DFT results

* Ag₅YAs (space group P4/mmm): DFT-PBEsol computed electronic band gap 0.0 eV
* Ga₄NP₂Sb (space group R3m), in the unit cell of Ga₄NP₂As: HISS+SOC computed electronic band gap 0.0 eV
* Zn₂AuTa₃ (space group P4/mmm): DFT-HSE06 computed electronic band gap 0.0 eV
* InAl3As4 (space group P-43m), -1.6% uniaxial strain along [001]: DFT (LDA) computed electronic band gap 1.1 eV